Calculated properties

ωB97X-D3(BJ) gives gaseous NbCl4F an electric dipole moment of 0.11 D.
r2SCAN gives an O atom (bonded to 2 In and 1 Ga; 3.84 Å from the defect) at interstitial H (charge -1; as H on metal; nearest metals Ga at 1.5 Å, Ga at 2.6 Å, Ga at 2.9 Å, In at 2.9 Å and Ga at 3.0 Å) in non-crystalline In-Ga oxide of metal composition In:Ga = 1:1 (remark: not checked against measurements; a learned potential made the glass; usually not the lowest form at this charge; includes a lasting rearrangement of the glass; without the cell's charged background, about 0.2 eV higher per unit of positive charge; with the core hole its sign may differ) an O 1s BE shift (initial state only) vs. mean O BE of the defect-free film of -0.06 eV and an initial-state O 1s core-level binding energy shift relative to the same atom in the defect-free structure of -0.06 eV.
rev-vdW-DF2 gives SiH3SiH2SiH2 adsorbed on Si-terminated Mo3Si(110) precovered with 8.9 Cl per nm² (1.35 nm² cell) (remark: this method missed its lab check on clean surfaces; the surface itself rearranges; the layer rearranges into a higher form than its reference, and a lower one may exist; an adsorbed state may be short-lived) an E_f (vs. SiH4(g), H2(g)) of 0.24 eV.
r²SCAN+rVV10 gives a slab model of the orthorhombic Pca21 ZrO2 (011) surface (free-standing, 12 cation layers) (polar c axis, bare surfaces) (remark: this method missed its lab check; it may have no barrier to the lower form; only metastable) a cation interlayer relaxation Δd_1,2 vs. bulk (counted from the P+ surface) of -6.1 %, a cation interlayer relaxation Δd_2,3 vs. bulk (counted from the P+ surface) of 10.6 %, a cation interlayer relaxation Δd_3,4 vs. bulk (counted from the P+ surface) of -14.9 %, a cation interlayer relaxation Δd_4,5 vs. bulk (counted from the P+ surface) of 8.1 %, a cation interlayer relaxation Δd_5,6 vs. bulk (counted from the P+ surface) of -2.2 % and a cation interlayer relaxation Δd_6,7 vs. bulk (counted from the P+ surface) of 2.9 %.
r2SCAN predicts that an O atom (bonded to 1 In and 2 Ga; 3.04 Å from the defect) at an O vacancy (charge +2; the missing O was bonded to 3 In and 1 Ga; nearest metals Ga at 2.0 Å, In at 2.3 Å, In at 2.7 Å, In at 2.8 Å and In at 3.1 Å) in non-crystalline In-Ga oxide of metal composition In:Ga = 3:1 (remark: not checked against measurements; a learned potential made the glass; without the cell's charged background, about 0.2 eV higher per unit of positive charge; with the core hole its sign may differ) has an O 1s BE shift (initial state only) vs. mean O BE of the defect-free film of 0.42 eV and an initial-state O 1s core-level binding energy shift relative to the same atom in the defect-free structure of 0.20 eV.
r2SCAN gives Ca on Al's site next to a vacancy of O in alpha-Al2O3 (space group R-3c) (charge -1, atom: Ca with 5 O at 2.10 to 2.43 Å, part of the defect) (remark: the vacancy's electrons may be shared out unevenly) a ground-state q_Bader(Ca) of 1.43 e.
r2SCAN predicts that a Ga atom (bonded to 5 O; 3.12 Å from the defect) at interstitial H (charge -1; as a hydroxyl; nearest metals Ga at 2.2 Å, Zn at 2.5 Å, Ga at 2.5 Å, Ga at 2.7 Å and Ga at 3.1 Å) in non-crystalline Ga-Zn oxide of metal composition Ga:Zn = 5:1 (remark: such values missed their lab check; a learned potential made the glass; metals trap two of the electrons; includes a lasting rearrangement of the glass) has a nuclear quadrupole coupling constant C_Q of ⁷¹Ga of -17.1 MHz and a quadrupole asymmetry parameter η of 0.51.
RPBE gives gold diffusion along the Σ11 (113)[1-10] symmetric tilt grain boundary in face-centered cubic copper (remark: the same calculation in r2SCAN missed its lab check) a segregation energy relative to the most stable site in bulk Cu (negative = favourable) of -0.20 eV.
HSE06 gives an added Br atom (bonded to 1 Si at 2.22 Å; 0.8 Å into the amorphous SiO2 from the interface) at a Si dangling bond (backed by three Si, a model of the Pb1 centre) with added Br (charge 0; at the interface) in a stack of SiO2 on Si(001) (remark: one small model of the interface) a Br IAO charge (ground state) of -0.18 e.
r2SCAN predicts that Zn dissolved in ZrC (space group Fm-3m) (rich limits from the elemental reference phases or the onset of spontaneous vacancy formation, neglecting secondary compound phases) (remark: not checked against measurements) has a Q_int (equilibrium, Zr-rich, from the most stable site) of 4.90 eV and a Q_int (equilibrium, C-rich, from the most stable site) of 3.76 eV.
HSE06 on r²SCAN geometries predicts that an In atom (bonded to 5 O; 3.40 Å from the defect) at an O vacancy (charge +2; the missing O was bonded to 3 In; nearest metals In at 2.0 Å, In at 2.0 Å, In at 2.2 Å, In at 3.4 Å and In at 3.4 Å) in non-crystalline In-Zn oxide of metal composition In:Zn = 2:1 (remark: such values missed their lab check, which had only other elements; a learned potential made the glass) has a quadrupole coupling constant C_Q of ¹¹⁵In of 158 MHz.
r²SCAN on r²SCAN+rVV10 geometries predicts that a surface Hf atom (bonded to 6 O, and to O of the adsorbate; 1.2 Å below the adsorbate-free surface's top heavy atom) beside intact adsorbed CoCp(CO)2 on bare monoclinic HfO2(001) (coverage 0.95 per nm²) (remark: the surface is metastable, as it has a lower form; a bond of the surface opens; less sure, as electrons probably drifted into a level that the hole pulls down) has a final-state Bader charge of Hf, including the core-hole charge of 2.71 e.
r²SCAN+rVV10//rev-vdW-DF2 predicts that the reaction Rh(C2H4)2(acac)* → Rh(CH3C(O)CHC(CH2)O)(C2H4)2* + H* on Rh(211) precovered with 7.3 CO per nm² (1.78 nm² cell, acac: acetylacetonate) (remark: the same calculation in rev-vdW-DF2 missed its lab check on clean surfaces' barriers; the slab's lower magnetic state isn't used; it binds differently on the clean surface) has a coverage-induced shift of the transition-state energy from its clean-surface value, both relative to the gas phase of 1.28 eV.
r²SCAN-D4/SMD//B3LYP-D4 gives the cleavage of the Ta–O bond by H3PO4 in water for the TaO(OH)2-OTaO(OH)2 cluster model of Ta2O5 (1 further explicit water, etchant at 1 mol/L, an alternative to the lowest path found, a path on which the metal first binds the new group) (remark: this method missed its lab check; the metal has fewer neighbors than in many solids, so may react far more easily than its film; the metal may hold too few waters; ωB97M-V's barriers on metals are below measured ones; forms with a further bridge, which can be much lower, were left out) a Gibbs free energy barrier at 25 °C (largest rise from the reactants or any preceding minimum) of 65.0 kJ mol⁻¹.
rev-vdW-DF2 predicts that the reaction SiH3Cl* → SiH3* + Cl* on Si-terminated tetragonal MoSi2(112) precovered with 6.5 Br per nm² (1.24 nm² cell) (remark: this method missed its lab check on clean surfaces' barriers; the layer has a lower arrangement that the search missed; the barrier may be too high, as the path starts above the reactants' lowest state; the surface itself rearranges; the layer rearranges into a higher form than its reference, and a lower one may exist) has an ETS relative to the gas-phase reactant of 1.67 eV and a coverage-induced shift of the transition-state energy from its clean-surface value, both relative to the gas phase of 1.67 eV.
PBEsol on r²SCAN geometries gives a Sc_Al center in NiAl (space group Pm-3m) (rich limits from the elemental reference phases or the onset of spontaneous vacancy formation, neglecting secondary compound phases) (remark: not checked against measurements) a dissolution energy of Sc from bulk Sc (Ni-rich) of -0.81 eV and a dissolution energy of Sc from bulk Sc (Al-rich) of 0.30 eV.
r²SCAN+rVV10 predicts that the reaction SiH2Cl* → SiHCl* + H* (decomposition of an adsorbed fragment; the group's H moves to a surface Si atom that is three or more bonds from its site, and its Si atom bonds to a surface Si atom that is two bonds from its site) at the two atoms of one dimer (Si-SiH2Cl and Si-Cl) on otherwise clean Si(001)-2×1, with one P atom just under the site (2.36 nm² cell) (remark: not checked against measurements; a bare dimer is flat rather than buckled in some state; its electronic state is in doubt; the reference surface relaxed to a lower form) has an energy of the products relative to the reactants of -0.44 eV.
r²SCAN on r²SCAN+rVV10 geometries gives a surface Zn atom (bonded to 4 O; 1.3 Å below the adsorbate-free surface's top heavy atom) beside intact adsorbed trisilylamine on hydroxylated wurtzite ZnO(0001), with 5.6 bridging OH per nm² (coverage 0.92 per nm²) (remark: the slab has an unscreened polarization field; at best metastable, as a reacted form is lower; a bond of the surface opens) a ground-state partial charge on Zn from Bader analysis of 1.29 e and a final-state Bader charge of Zn, including the core-hole charge of 1.88 e.
r2SCAN predicts that cleavage fracture on a (0001) plane decorated with Te_Ru substitutional defects in Ru (space group P63/mmc) (Te areal density 3.95 nm⁻², i.e. 1 per 4 in-plane primitive cells, uncharged cell, interlayer spacing 2.13 Å at the cut) has a traction at a rigid opening displacement of 2.2 Å of 5.44 GPa.
RPBE on rescaled r²SCAN geometries gives a freestanding 1.85-nm-thick (111)-oriented thin film of ScAl (space group Pm-3m) (19 atomic planes thick, aluminum outermost on each side) (remark: this method missed its lab check on elements' work functions) a work function Φ of 4.38 eV.
r2SCAN gives C on P's site next to P on In's site in zinc-blende InP (space group F-43m) (charge -1, C3v symmetry, atom: the defect's P, with 1 C and 3 P as neighbours) a largest eigenvalue of the on-site force-constant matrix (all other atoms held fixed) of 17.0 eV/Å², an on-site force constant along the intermediate principal axis (all other atoms fixed) of 7.94 eV/Å² and a smallest eigenvalue of the on-site force-constant matrix with all other atoms held fixed of 7.93 eV/Å².
r²SCAN+rVV10 predicts that the band of the Si-O stretch of OH bonded to Si (mixed with the bend of OH bonded to Si; motion of the slab's own bonds; 6 modes per cell) at the reacting site before the step O-H* + SiMe3(NC4H8) → O-SiMe2(NC4H8)* + CH4 on (101) surface of α-cristobalite SiO2 with 4.9 Q³ silanols/nm² (lateral cell size 1.6 nm²) has an average length of the stretching bonds of 1.630 Å, an interatomic force constant along the bond axis, from the Cartesian Hessian of 26.3 eV/Å² and a relative weight of the specified vibration in the band of 55 %.
RPBE at r²SCAN's lattice predicts that the Mn_Ga-S_N associate in alpha-GaN (charge +1, Cs symmetry, local vibrational mode: the highest of 3, in a phonon gap) (remark: its lab check passed, but had no case like this) has a harmonic vibrational frequency of 400 cm-1.
PBEsol predicts that Co at the coincidence interface of Mo(110) with N-terminated WC-type TaN(0001) (one solute atom per 1.05 nm², matched at 15:14 surface cells, rotated by 0.4°, TaN strained by 1.4% and -0.7%) (remark: the same calculation in r2SCAN missed its lab check; an idealized interface, with no sites tried inside the TaN; the fracture surfaces are metastable) has a Rice-Wang strengthening energy per solute atom (positive = strengthening, negative = embrittling), solute remaining on the TaN surface of -0.42 eV.